First-principles data

chalcopyrite CuGaSe2 in I-42d, tetragonal, Ni substituting for Ga, 1-in-10 replacement by HSE06 (remark: doubtful: differences from other cells or methods may come from unequal k-meshes, smearings or other settings) => net spin moment of the cell 3 μB
ilmenite-type LiNbO3, Co substituting for Li, dopant: Co, 12.5% by v2-sregTM => net spin moment of the cell 1.998 μB, largest spin moment on one atom 1.997 μB
BiO6ScZn2 in R3, rhombohedral, Au substituting for Zn (site 2 of 2), 1-in-8 replacement by PBEsol => net spin moment of the cell 1.074 μB, largest spin moment on one atom 0.479 μB
Ag2In2S3Te in C2, monoclinic, P substituting for S (site 2 of 2), 1-in-12 replacement by r2SCAN+rVV10 => net spin moment of the cell 1 μB, largest spin moment on one atom 0.305 μB
FeK3O2 in P41212, tetragonal, S substituting for O, 1-in-8 replacement by PBEsol => net spin moment of the cell 12 μB, largest spin moment on one atom 2.516 μB
I10RuY6 in P-1, triclinic, neutral O interstitial, supercell size: 34 atoms by MS0 => net spin moment of the cell 0.001 μB, largest spin moment on one atom 0.198 μB
F6LaNaSr in P3, trigonal, O substituting for F (next to 8 F, 1 La, 1 Na and 2 Sr), dopant: O, 16.7% by AM05 => net spin moment of the cell 1 μB, largest spin moment on one atom 0.718 μB
Cd3Zn4O7 in Cm, Cu substituting for Zn (site 3 of 4), 1 in 12 by PBEsol => net spin moment of the cell 1.08 μB, largest spin moment on one atom 0.557 μB
Cu2O4SnZn in C2/m, monoclinic, neutral Zn-on-Sn antisite defect, supercell size: 32 atoms by OFR2 (remark: doubtful: a missing or small moment may come from starting with too little spin, or none) => net spin moment of the cell 0.001 μB, largest spin moment on one atom 0.000 μB
NaPb2O6I in P21/c, N substituting for O (site 3 of 3), 1 in 24 by PBEsol => net spin moment of the cell 1 μB, largest spin moment on one atom 0.411 μB
InK2NaSb2 in Cmce, orthorhombic, neutral In vacancy defect, supercell size: 24 atoms by PBEsol (remark: doubtful: the moment doesn't fit the electron count, so bands are partly filled on this k-mesh) => net spin moment of the cell 2.334 μB, largest spin moment on one atom 0.273 μB
ilmenite-type O3SiZn, Fe substituting for Si, 1-in-8 replacement by BEEF-vdW => net spin moment of the cell 1.999 μB, largest spin moment on one atom 1.727 μB